Computed values

Calculations on cubic Si [Fd3̄m, cubic] (under [111] uniaxial compressive stress) with r2SCAN meta-GGA yield a distance between the Si-Si neighbours that the load stretches most (at 0% compressive strain) of 2.356 Å, a distance between the Si-Si neighbours that the load stretches most (at 0.8% compressive strain) of 2.354 Å, a distance between the Si-Si neighbours that the load stretches most (at 2% compressive strain) of 2.351 Å, a distance between the Si-Si neighbours that the load stretches most (at 4% compressive strain) of 2.348 Å, a distance between the Si-Si neighbours that the load stretches most (at 6% compressive strain) of 2.344 Å and a distance between the Si-Si neighbours that the load stretches most (at 8% compressive strain) of 2.341 Å.
With r2SCAN meta-GGA, we obtain for cubic CoSi₂ [Fm3̄m, cubic] (cubic fluorite phase, [111] tensile loading, zero lateral and shear stresses) (remark: the structure may change to another form before the highest stress) a distance between the Si-Si neighbours that the load stretches most (at 9.4% tensile strain) of 2.866 Å, a distance between the Si-Si neighbours that the load stretches most (at 10% tensile strain) of 2.882 Å, a distance between the Si-Si neighbours that the load stretches most (at 12.5% tensile strain) of 2.931 Å, a distance between the Si-Si neighbours that the load stretches most (at 15% tensile strain) of 2.975 Å, a distance between the Si-Si neighbours that the load stretches most (at 17.5% tensile strain) of 3.021 Å and a distance between the Si-Si neighbours that the load stretches most (at 20% tensile strain) of 3.058 Å.
Calculations on tetragonal WSi₂ [I4/mmm, tetragonal] (C11b-type structure, isotropic in-plane tensile strain in (110), perpendicular lattice spacing optimized) with r2SCAN meta-GGA yield a distance between the Si-Si neighbours that the load stretches most (at 0% biaxial strain) of 2.628 Å, a distance between the Si-Si neighbours that the load stretches most (at 0.8% biaxial strain) of 2.651 Å, a distance between the Si-Si neighbours that the load stretches most (at 2% biaxial strain) of 2.686 Å, a distance between the Si-Si neighbours that the load stretches most (at 4% biaxial strain) of 2.746 Å, a distance between the Si-Si neighbours that the load stretches most (at 6% biaxial strain) of 2.808 Å and a distance between the Si-Si neighbours that the load stretches most (at 8% biaxial strain) of 2.870 Å.
Calculations on orthorhombic TiSi₂ [Fddd, orthorhombic] (C54 structure, axes b < a < c, in biaxial tension in (001), equal strains in the plane, free along its normal) with r2SCAN meta-GGA yield a distance between the Si-Si neighbours that the load stretches most (at 10% biaxial strain) of 3.045 Å, a distance between the Si-Si neighbours that the load stretches most (at 12% biaxial strain) of 3.125 Å, a distance between the Si-Si neighbours that the load stretches most (at 14% biaxial strain) of 3.215 Å, a distance between the Si-Si neighbours that the load stretches most (at 16% biaxial strain) of 3.304 Å, a distance between the Si-Si neighbours that the load stretches most (at 18% biaxial strain) of 3.388 Å and a distance between the Si-Si neighbours that the load stretches most (at 20% biaxial strain) of 3.472 Å.
Calculations on MoSi2 [I4/mmm] (C11b structure, under a constant hydrostatic pressure of 4 GPa, in shear on (110) along [1-11], other stresses relaxed, stress and strain counted from the hydrostatic state) with r2SCAN meta-GGA yield a distance between the Si-Si neighbours that the load stretches most (at 0% shear strain) of 2.610 Å, a distance between the Si-Si neighbours that the load stretches most (at 1.4% shear strain) of 2.626 Å, a distance between the Si-Si neighbours that the load stretches most (at 3.5% shear strain) of 2.652 Å, a distance between the Si-Si neighbours that the load stretches most (at 7% shear strain) of 2.699 Å, a distance between the Si-Si neighbours that the load stretches most (at 10.5% shear strain) of 2.750 Å and a distance between the Si-Si neighbours that the load stretches most (at 14% shear strain) of 2.804 Å.